Calculated properties

LAK on r2SCAN geometries predicts that an O atom (bonded to 2 In, 1 Ga and 1 Zn; 3.28 Å from the defect) at an O vacancy holding one H (charge -1; as H on metal; the missing O was bonded to 1 In and 3 Zn; nearest metals Zn at 1.7 Å, In at 2.0 Å, Zn at 2.3 Å, Zn at 3.1 Å and Zn at 3.2 Å) in a-InGaZnO4 at a low density of 4.75 g/cm³ (remark: such values missed their lab check; a learned potential made the glass; it may ionize in a larger cell; metals trap two of the electrons, and in HSE06 such forms are almost never as stable as charge +1) has a C_Q(¹⁷O) of -2.62 MHz.